Calculated properties

compound, system, theory, remark, electronic reaction energy [eV], reaction free energy with each gas at 1 bar (200 °C) [eV], reaction free energy with each gas at 1 bar (300 °C) [eV], reaction free energy with each gas at 1 bar (400 °C) [eV]
the reaction Ru(cod)(CO)3(g) + 8 NH3(g) → Ru(s) + 8 HCN(g) + 3 CO(g) + 14 H2(g), "cod: 1,5-cyclooctadiene", rev-vdW-DF2, "this method missed its lab check, putting depositions too far uphill", 20.06, 6.11, 3.92, 1.69